Calculated properties

| crystal | space group | system | functional | work function φ [eV] |
|---|---|---|---|---|
| DyRu2SiC(001) surface | Cmcm | Ru termination above C | DFT (r2SCAN) | 4.58 |